Simulation summary

Compound & Symmetry & System & Functional & Remark & Result \\
\hline
SiH4/TiN(100), clean surface & - & associative (non-dissociative) adsorption at 0.86 nm⁻² & rev-vdW-DF2 & the same calculation in r2SCAN+rVV10 missed its lab check & E_ad (negative values indicate attraction to the surface) -0.59 eV \\
the transition state of the gas-phase reaction CH3CH2SH + Si(OH)(OSiH3)3 → H2O + Si(OSiH3)3(SCH2CH3) & - & singlet path; second reactant: a molecular model of a lone silanol; surface modeled: silica & ωB97X-D3(BJ) & - & interatomic distance R(Si-S) of the incipient bond 2.42 angstrom; Mayer bond index for the forming Si-S bond 0.72 \\
B1-phase AlN with Sr occupying 4.17% and Sn occupying 4.17% of cation sites & - & unstressed, disorder represented by a single Al44Sr2Sn2N48 quasirandom cell & r2SCAN+rVV10 & - & effective number of nearest neighbors of Al 5.8; average bond distance of Al to its bonded neighbors 2.036 angstrom; effective number of nearest neighbors of Sn 6.0; average bond distance of Sn to its bonded neighbors 2.135 angstrom; effective number of nearest neighbors of Sr 6.0; average bond distance of Sr to its bonded neighbors 2.310 angstrom \\
CHF2* dissociation to CF2* + H* at the (111) surface of rhodium & - & - & harmonic transition-state theory on r2SCAN+rVV10//rev-vdW-DF2 & the same calculation in rev-vdW-DF2 missed its lab check on barriers; the slab's lower magnetic state isn't used & log10(k_1/s⁻¹), forward step, T = 200 °C 10.0; log10(k_1/s⁻¹), forward step, T = 300 °C 10.3; log10(k_1/s⁻¹), forward step, T = 400 °C 10.6; log10 k_b (s⁻¹ per site, unit coverages) at 300 °C 5.6 \\
ZnEt2 adsorbed on bare α-MoO3(010) & - & coverage 0.77 per nm², intact & r2SCAN+rVV10 & the program warned about an electronic state; the gap nearly closes, so it's sensitive to the cell and method; at best metastable, as a reacted form is lower in r2SCAN+rVV10 & sum of the net atomic Bader charges over the adsorbate 0.88 e; change in vacuum level on adsorption -1.20 eV; absolute net spin population of the adsorbate from Hirshfeld analysis 0.96 μ_B \\
MnP-type NiSi & #62 & substitutional Mo impurity at the Ni site & r²SCAN & not checked against measurements & P_min, lowest principal value of the elastic dipole tensor P_ij (P > 0 for expansion) 5.6 eV; middle principal value of the elastic dipole tensor P_ij (positive = expands the crystal) 9.7 eV; maximum eigenvalue of the elastic dipole tensor P_ij (positive = expansive) 12.5 eV \\
wurtzite AlN with 16.7% B on the cation sublattice & - & zero pressure, one Al40B8N48 SQS, single-domain state & r2SCAN+rVV10 & this method missed its lab check & piezoelectric strain coefficient d33 3.9 pm/V; piezoelectric strain coefficient d31 -1.6 pm/V; piezoelectric strain coefficient d15 -1.0 pm/V; effective thin-film piezoelectric constant d33,f, clamped in plane, along c 2.92 pm/V \\
the reaction NiO(EtCp)* → NiO* + (EtCp)* on Ni(111) & - & - & RPBE//rev-vdW-DF2 & this method puts whole depositions too far uphill & reaction energy for separately adsorbed reactants and products 0.82 eV \\
porous organosilica glass (SiCOH) with Me/Si = 2/3 (simulation cell: Si27C18O45H54) & - & reaction Si-CH3 + H2 → Si-H + CH4 of one molecule with one Si-CH3 bond, lowest located in a site search for this bond type & PBE0-D3(BJ) on r2SCAN+rVV10 geometries & the same calculation in r2SCAN+rVV10 missed its lab check on reaction energies; the glass is a bond-switching model & reaction energy ΔE (from the isolated molecule and bare glass, byproduct released as gas, negative if favorable) -0.12 eV \\
Rh self-diffusion along the coincidence interface of Rh(111) with Si-terminated 3C-SiC(111) & - & matched at 4:3 surface cells, rotated by 30°, SiC strained by 0.7% and 0.7% & r²SCAN & this method missed its lab check; an idealized interface; metastable, as the host can rebuild around the defect; may depend on the cell's width & formation energy of the Rh self-interstitial atom (SIA) 3.14 eV \\
Al(CH3)3Cl* dissociation to Al(CH3)3* + Cl* at the (110) surface of tungsten & - & - & harmonic transition-state theory on RPBE//rev-vdW-DF2 & a bond is so stretched that an adsorbate may be little more than its pieces; the barrier may be far too high, as the path may not begin at the reactant's lowest pose; further bonds break past the saddle & log10(k_1/s⁻¹), forward step, T = 200 °C 3.0; log10(k_1/s⁻¹), forward step, T = 300 °C 5.0; log10(k_1/s⁻¹), forward step, T = 400 °C 6.4 \\
gas-phase F-loss channel [C2F2]⁺ → [C2F]⁺ + F & - & parent molecule: difluoroacetylene & ωB97M-V//ωB97X-D3(BJ) & not checked against measurements & 0 K dissociation energy 5.50 eV \\
single Ag atom on freestanding 1H-MoSe2 monolayer with one Se vacancy in the top Se layer & - & - & rev-vdW-DF2 on r2SCAN+rVV10 geometries & not checked against measurements & energy barrier for penetration through the sheet from above, measured from the landing site 4.78 eV; ΔE‡ for upward passage through the sheet, relative to the landing site on the lower face 3.06 eV \\
aqueous conversion of [HfF5(H2O)2]⁻ (pentagonal bipyramidal, singlet) to [HfF5(H2O)]⁻ (octahedral, singlet) & - & equation balanced using liquid H2O & r2SCAN-D4/SMD//B3LYP-D4 with no outer waters & not checked against measurements & ΔG° at 25 °C -16.8 kJ/mol \\
H_N in free-standing monolayer h-BN & - & - & HSE06 & such values missed their lab check & ε(+1/+2) − E_v -0.50 eV; (+2/+1) charge transition level relative to the vacuum level -7.07 eV; ε(0/+1) − E_v 0.16 eV; (+1/0) charge transition level relative to the vacuum level -6.41 eV; ε(−1/0) − E_v 5.50 eV; (0/-1) charge transition level relative to the vacuum level -1.07 eV \\
Si(100)-(2×1) with the dangling bond of every dimer atom saturated by one H & - & C atom (in C4F5; bonded to 2 C and F) of reacted hexafluorobutadiene (split into C4F5 (on Si) and F (on Si)), areal coverage of 0.85 per square nanometer & PBEsol ΔSCF on r2SCAN+rVV10 geometries & not checked against measurements; other products may be lower & core-level C 1s binding-energy shift (relative to C bonded to 2 C and F in gaseous C4F6) -2.08 eV \\
4H-SiC & P63mc & interstitial H next to interstitial H, net spin 1 μB at charge -1 and 0 μB at charge -2 & HSE06 & one charge is never the lowest (negative U); the pair isn't bound at some charges; the carrier changes its orbital on the way; such barriers missed their lab check, and real ones can be far lower & electron capture barrier E_b (classical, CCD, initial charge state q = -1) 0.22 eV; non-radiative electron-capture barrier by Marcus theory, starting from charge state -1 0.29 eV; Marcus barrier height for hole trapping at the defect with charge -2 0.29 eV \\
electron-impact ion-pair formation from gas-phase SiCl2(OH) yielding SiCl2⁺ and OH⁻ & - & - & r2SCAN-D4//ωB97X-D3(BJ) & not checked against measurements & thermochemical threshold at 0 K 11.46 eV \\
Mo(NH2)I2 bound to the (001) face of β-Mo2N terminated by both molybdenum and nitrogen & - & - & RPBE//rev-vdW-DF2 & the same calculation in rev-vdW-DF2 missed its lab check; the program warned about an electronic state & formation energy referenced to solid Mo and gas-phase HI, NH3 and H2 -2.73 eV \\
bare amorphous InGaZnO4 & - & N atom (bonded to 2 C and Zr, and to In of the surface) of intact adsorbed Zr(NMe2)4, coverage 0.86 per nm² & PBEsol ΔSCF on r2SCAN+rVV10 geometries & its lab check passed, but had no case like this; one small patch, and a learned potential made the glass; partly dissociated, with a bond stretched by over 18% & N 1s BE (vs. E_vac of the adsorbate-free surface, one-point calibration to experiment) 403.94 eV \\
Sb substituting for Si at the Σ5 (210)[001] symmetric tilt grain boundary in fluorite NiSi2 & - & substituting on the most compressed Si site, one solute atom per 1.30 nm² & r²SCAN & not checked against measurements & E_seg relative to a substitutional site in bulk NiSi2 (negative if bound) -0.02 eV \\
a-In–Ga–Zn–O with cation ratio In:Ga:Zn = 1:1:2 & - & Zn atom (bonded to 4 O at 1.91 to 2.05 Å), pristine structure from quench run 5 & r²SCAN & such values missed their lab check; a learned potential made the glass; the sign means little, as η is near 1 & C_Q (e²qQ/h) of ⁶⁷Zn -10.3 MHz; asymmetry parameter η of the electric field gradient tensor 0.92 \\
polar orthorhombic (Pca21) ZrO2 with Ni on 3.12% of the cation sites and compensating vacancies on 1.56% of the O sites & - & stress-free, one quasi-random Zr31NiO63 cell, single domain, axis 1 the long one and 3 along the polarization as counted from fluorite & PBEsol & not checked against measurements & stiffness matrix element C44 76 GPa; stiffness matrix element C55 77 GPa; stiffness matrix element C66 109 GPa \\
tetragonal (P42/nmc) Hf0.5Zr0.5O2 & - & clamped to the polar phase's (011) plane at +1% biaxial strain, in its own lowest orientation, one quasi-random Hf16Zr16O64 cell & PBEsol & the same calculation in r2SCAN+rVV10 missed its lab check; linear only in small fields; functionals disagree widely & mean static dielectric constant at fixed strain 85.1; strain-clamped static relative permittivity normal to the film, fourfold axis perpendicular to the film normal 66.2; lowest principal static dielectric constant at constant strain 18.6; intermediate principal static dielectric constant (strain-clamped) 66.2; maximum principal value of the clamped static dielectric tensor (constant strain) 170.3 \\
an adlayer of OH on Al/Ni-terminated NiAl(110) & - & 0.94 nm² cell & RPBE//rev-vdW-DF2 & not checked against measurements; the surface itself rearranges; lies above a mixture of thinner and denser layers in rev-vdW-DF2 & adlayer formation energy per adsorbate at 10.7/nm², with gaseous H2O and H2 as reference states -0.40 eV \\
Si2N2O & #36 & defect pair of a substitutional F impurity at the O site and H in an interstitial position, charge -1, spin 1/2, about Cs symmetry, nucleus: F with 2 Si at 1.90 to 1.94 Å, part of the defect, 1.9 Å from the atom with the most spin & HSE06 & this charge is never the stable one; in a test radical the isotropic part was over 25% off the all-electron value & a_iso(¹⁹F) 288 MHz; axial component b of the fluorine-19 hyperfine interaction (A∥ = a_iso + 2b) 130 MHz \\
the aqueous equilibrium [Ti(OH)4(H2O)2] + C5H9NO2 ⇌ [Ti(C5H8NO2)(OH)3(H2O)] + 2 H2O & - & ligand, in any protonation state: L-prolinate & ωB97M-V/SMD//B3LYP-D4 with 12 explicit outer waters & not checked against measurements, and ωB97M-V/SMD's mean absolute error on binding constants is 1.8 log units & logarithm of the equilibrium constant (log_10 K) at 25 °C 7.0; standard Gibbs free energy of reaction at 25 °C -40.2 kJ/mol \\
Si0.5Ge0.5(100) (2×1) reconstruction with one H on each atom of the dimers & - & etch step (*Ge)2(*SiH)GeH + H2O(g) → (*Ge)2(*SiH)Ge(OH) + H2(g) (H2O replacing H), surface unit cell of 1.22 nm² & transition-state theory on r2SCAN+rVV10 & this method missed its lab check on barriers; one random arrangement of the alloy & log10 of the pseudo-first-order rate constant in s⁻¹ per free site, from the gas at 1 Torr and 25 °C -20.9; log10 of the pseudo-first-order rate constant in s⁻¹ per free site, from the gas at 1 Torr and 250 °C -10.9; log10 of the pseudo-first-order rate constant in s⁻¹ per free site, from the gas at 1 Torr and 600 °C -5.4; log10 k (k in s⁻¹) at 25 °C, starting from the adsorbed state -15.4; log10 k (k in s⁻¹) at 250 °C, starting from the adsorbed state -4.0 \\
amorphous SiO_x (x = 1.5) in a supercell of composition Si44O66 & - & reaction Si-Si + HF → Si-F + H-Si of one molecule with one Si-Si bond, single site chosen for a low-energy TS: bond length 2.33 Å, Si under attack bound to 2 O and 2 Si, departing Si bound to 2 O and 2 Si with angles of 101°, 111° and 122° to that bond & r2SCAN+rVV10 & this method missed its lab check on reaction energies; the glass is a bond-switching model & reaction energy relative to the gas-phase molecule and the pristine glass (negative = exothermic) -0.97 eV \\
gas-phase reaction RuCp2 + Si(NH2)4 → Ru(NHSi(NH2)3)Cp + CpH & - & second reactant: a molecular model of an amino group; surface modeled: silicon nitride & ωB97X-D3(BJ) & the new group bends back onto the metal, which a surface may not allow & ΔS of reaction at 1 bar and 298 K 43.2 J/(mol K); ΔZPE of reaction -3.2 kJ/mol \\
bixbyite In2O3 & #206 & defect pair of a substitutional Ga impurity at the In site and a vacancy on the In sublattice, net charge 0, electron spin 1/2, host In sites with 6 bonds to O averaging 2.19 Å and 6 averaging 2.19 Å, symmetry close to C1 & HSE06 & - & total spin population on the Ga atoms 0.00 electrons; total spin population on the In atoms 0.00 electrons; total spin population on the O atoms 1.00 electrons \\
gas-phase reaction Hf(CH3)2Cp2 + cyclo[OSiH2OSiH2] → Hf(OSiH2OSiH2(cyclo[CHCHCHCHCH]))(CH3)2Cp & - & second reactant: a molecular model of a siloxane ring of two Si; surface modeled: silica & PW6B95-D3(BJ)//ωB97X-D3(BJ) & not checked against measurements & ΔH‡ (298 K, singlet path, vs. separated reactants) 67.5 kJ/mol \\